triclinic Ga3TiO6 [#2] / r2SCAN+U / calculated VBM–CBM gap 0.99 eV
monoclinic Mn2WO5 [#15] / r2SCAN+U / E_form -2.13 eV atom⁻¹
Mg6Ni3Fe2O12 [P-3m1] / r2SCAN+U (remark: the magnetic order is undecided) / maximum local moment m_max 3.93 μB / volume magnetization μ0M 0.14 T / min(E_non-FM) − EFM -66 meV per magnetic atom
orthorhombic ordered Sc0.5Ga0.5N [#62] / r²SCAN / atomic volume 11.4 Å3/atom